Within HSE, Pb3MgGeTe5 (R3m) is found to have a calculated min. direct gap of 1.013 eV and a m_h* (harmonic average over directions) of 0.144 m₀. Within DD-RSH-CAM+SOC, InClBr2 (P1) is found to have a calculated min. direct gap of 5.282 eV.